| compound | symmetry | system | observed | theory | remark | result |
|---|---|---|---|---|---|---|
| tetragonal Bi₂Sr₄Se | I4/mmm | - | - | PBEsol | - | theoretical density 5.183 g/cc; nearest-neighbor distance averaged over all atoms 3.027 Å; cell parameter a 5.591 Å; unit-cell edge length c 17.37 Å; average nearest-neighbor distance at the 5-coordinate Se site 2.859 Å |
| CoWAs2 | P63/mmc | - | - | WC | doubtful: it includes the strain energy of another functional's geometry | ΔEf -0.13 eV atom⁻¹ |
| hexagonal InRbAsH | P6₃mc | - | - | HSE06 | - | theoretical density 4.314 g/cc; nearest-neighbor distance averaged over all atoms 2.286 Å; cell parameter a 4.346 Å; unit-cell edge length c 13.00 Å; average distance from the In site to its first coordination shell 1.828 Å |
| cubic IrTa | Pm3̄m | - | - | AM05 | - | computed band gap Eg 0.00 eV |
| CsCl-type CoSi | Pm3̄m | -3% equibiaxial strain in (001) | unstrained CoSi (P213): density = 6.582 g/cm³ (X-ray) | r²SCAN | - | theoretical density 6.973 g/cc; nearest-neighbor distance averaged over all atoms 2.382 Å; min. Co–1NN distance 2.382 Å; maximum first-shell bond length around cobalt 2.382 Å; lattice strain perpendicular to the (001) planes 4.495 % |
| cubic SrBaKO₆At | F4̄3m | - | - | PBEsol | - | computed minimum vertical band gap 1.696 eV |
| tetragonal BiO₂ | I4₁/amd | - | - | HSE06 | doubtful: it includes the strain energy of another functional's geometry | ΔEf -0.82 eV atom⁻¹ |
| Ba6SiGeO2 | P4/mmm | - | - | SevenNet-l3i5 (machine-learned potential) | - | ΔEf -1.24 eV atom⁻¹ |
| MgZn5Se2Te4 | P3m1 | +2.4% biaxial strain in the (0001) plane, other dimensions held | - | PBEsol | - | mh* (harmonic average over directions) 0.264 m₀; E_strain 10.26 meV per atom; average of the two in-plane principal stresses (tension taken as positive) 2.530 GPa |
| In7Te10 | R32 | +1.5% biaxial strain in the (0001) plane | - | MACE-MPA-0 (machine-learned potential) | - | E_strain 1.370 meV per atom; average of the two in-plane principal stresses (tension taken as positive) 0.362 GPa |
| orthorhombic BiCa₂KO₅ | Immm | - | - | r²SCAN | doubtful: two programs disagree under PBEsol | mh* (harmonic average over directions) 2.259 m₀ |
| orthorhombic SnZrTe₁₀ | Amm2 | - | - | r2SCAN+rVV10 | - | electronic DOS in a window of about ±0.4 eV centered on the Fermi energy 0.355 states/eV per atom |
| tetragonal Al₅Co₄Mo | P4/mmm | - | - | HSE06 | - | volume 11.9 Å3/atom |
| tetragonal InAgSe₂ | P4₂/m | +0.5% [100] uniaxial strain | unstrained InAgSe2 (chalcopyrite, I-42d): density = 5.81 g/cm³ (X-ray) | HSE06 | - | unit-cell edge length c 6.885 Å; theoretical density 4.100 g/cc; nearest-neighbor distance averaged over all atoms 2.523 Å; min. Ag–1NN distance 2.491 Å; maximum first-shell bond length around silver 2.492 Å; average transverse strain -0.048 % |
| monoclinic PdIrZr₄P₂ | Pm | - | - | SCAN | doubtful: it includes the strain energy of another functional's geometry | ΔEf -1.21 eV atom⁻¹ |
| tetragonal VLaS₄ | I4₁/a | - | - | PET-OMAD-S (machine-learned potential) | - | softest optical mode frequency at q = 0 (negative if unstable) 53.74 cm^-1 |
| trigonal Ti₃CrC₂N₂ | P3m1 | lattice fixed to that of CrMo₃C₂N₂ | - | WC | - | electronic DOS in a window of about ±0.2 eV centered on the Fermi energy 0.461 states/eV per atom |
| monoclinic Bi₂NbTaP₂ | Pm | - | - | mBEEF | - | computed band gap Eg 0.00 eV |
| monoclinic C₅FeSe₅ | C2/c | +1% equibiaxial strain in (100) | - | LDA | - | mh* (harmonic average over directions) 1.180 m₀ |
| trigonal PdNiCo₈ | P3m1 | - | - | PET-OMat-S (machine-learned potential) | - | volume 11.4 Å3/atom |
| trigonal VSe₂ | P3̄m1 | AFM stacking of FM (101̄1) layers | - | rev-vdW-DF2 | - | volume 19.6 Å3/atom |
| tetragonal Zn₂WTi₅ | I4/mmm | - | - | PBEsol | - | softest optical mode frequency at q = 0 (negative if unstable) 79.39 cm^-1 |
| tetragonal TaMoVO₆ | P4₂nm | - | - | SevenNet-l3i5 (machine-learned potential) | not the ground state; doubtful: it relaxed to a cell whose proportions differ from the given one's by over 8% | volume 11.8 Å3/atom |
| monoclinic Cu₈CaBaP₄ | C2/m | +0.75% equibiaxial strain in (100) | - | r²SCAN | - | electronic DOS in a window of about ±0.4 eV centered on the Fermi energy 0.336 states/eV per atom; E_strain 0.819 meV per atom; average of the two in-plane principal stresses (tension taken as positive) 1.088 GPa |